Q: What does DFT-HSE06 give for the (101) surface of BaFe2Si2 [I4/mmm] (11.4 Å film)?
A: The theoretical energy band gap is 0.00 eV.